At the rigid-ion Morse (force field) level, MnCaSi2O6 [R-3, rhombohedral] (-2% [11-20] uniaxial strain) (remark: without LO-TO splitting) shows an ω_max(Γ) of 927 cm-1.
At the PBEsol level, AuCuSb4 [Fdd2, orthorhombic] shows a calculated Eg of 0.0 eV.
According to PBEsol, FeLa2TiO6 [P21/c] has an enthalpy of formation of -3.0 eV atom⁻¹.
According to HSE06, AlZnRh2 [Fm-3m, cubic] (-1% [001] uniaxial strain) has an atomic volume of 13 A^3/atom.
According to PET-OMat-S (machine-learned potential), Hf2ZrN [C2] has a transverse elastic wave velocity in the polycrystal of 2.581 km s⁻¹ and a Debye temperature from elastic constants of 328.4 K.
At the HSE06 level, ScAl3N4 [Pm] shows a calculated Eg of 4.9 eV.
At the MACE-MPA-0 (machine-learned potential) level, Bi2GaInMg4N8 [Pm, monoclinic] shows an atomic volume of 15 A^3/atom.
According to PBEsol, calcium titanate (CaTiO3) [Imma, orthorhombic] has a wavenumber of the lowest-lying optical phonon at the Brillouin zone centre (negative if imaginary) of -44.80 cm-1.